DFT results

Calculations on a Zn dopant on an Al site paired with a Mg dopant on an Al site in AlN (charge 0, spin 1, about Cs symmetry, nucleus: Zn with 4 N at 1.93 to 2.13 Å, part of the defect, 2.06 Å from the atom with the most spin) with DD-PBE0 on HSE06 geometries (remark: the isotropic part lacks core polarization) yield an a_iso(⁶⁷Zn) of -61.4 MHz and a Zn-67 anisotropic HFCC A_dip (A∥ = A_iso + 2A_dip) of 3.86 MHz.